Calculated properties

According to r2SCAN meta-GGA, GePt [#198] (remark: without LO-TO splitting) has an ω$_{max}$(Γ) of 185 cm-1.
According to HSE06 hybrid DFT, Ag$_{2}$Pd$_{3}$PtS$_{6}$ [#164] (P = 16 GPa) (remark: without LO-TO splitting) has an ω$_{max}$(Γ) of 405 cm-1.
At the Stillinger-Weber (force field) level, Cd2HgS3 [P63mc] (remark: without LO-TO splitting) shows an ω$_{max}$(Γ) of 376 cm-1.
At the r²SCAN+D3(BJ) level, KLiO [#64] (under +2.25% shear between [100] and [010]) (remark: without LO-TO splitting) shows an ω$_{max}$(Γ) of 699 cm-1.
At the r2SCAN meta-GGA level, MnAg2AuS4 [I-42m] (remark: without LO-TO splitting) shows an ω$_{max}$(Γ) of 357 cm-1.
According to PET-MAD-S 1.6+D3(BJ) (machine-learned potential), Cd$_{3}$S$_{2}$Te$_{3}$Zn$_{2}$ [#44] (remark: without LO-TO splitting) has an ω$_{max}$(Γ) of 296 cm-1.
According to HSE06 hybrid DFT, NiP [#63] (remark: without LO-TO splitting) has an ω$_{max}$(Γ) of 311 cm-1.
According to HSE06 hybrid DFT, K$_{2}$Li$_{2}$SeTe [#99] ([110] axis strained uniaxially by -2.4%) (remark: without LO-TO splitting) has an ω$_{max}$(Γ) of 356 cm-1.
At the r2SCAN meta-GGA level, ScInAl2N4 [R-3m] (remark: without LO-TO splitting) shows an ω$_{max}$(Γ) of 744 cm-1.
At the PET-MAD-S 1.6 (machine-learned potential) level, Al$_{6}$CuLa [#123] (remark: without LO-TO splitting) shows an ω$_{max}$(Γ) of 423 cm-1.
At the DFT (PBEsol) level, NaTe [#12] (remark: without LO-TO splitting) shows an ω$_{max}$(Γ) of 175 cm-1.
According to HSE06 hybrid DFT, AlAuTe$_{2}$ [#122] (remark: without LO-TO splitting) has an ω$_{max}$(Γ) of 316 cm-1.
According to DFT (PBEsol), As$_{5}$GaSb$_{4}$ [#8] (remark: without LO-TO splitting) has an ω$_{max}$(Γ) of 265 cm-1.
According to r2SCAN meta-GGA, Ge$_{2}$SSe [#141] (P = 2 GPa) (remark: without LO-TO splitting) has an ω$_{max}$(Γ) of 197 cm-1.
At the DFT (PBEsol) level, sodalite-type Al$_{6}$O$_{12}$Sr$_{4}$Te (remark: without LO-TO splitting) shows an ω$_{max}$(Γ) of 924 cm-1.
According to HSE06 hybrid DFT, trirutile MgO$_{6}$Ta$_{2}$ (remark: without LO-TO splitting) has an ω$_{max}$(Γ) of 904 cm-1.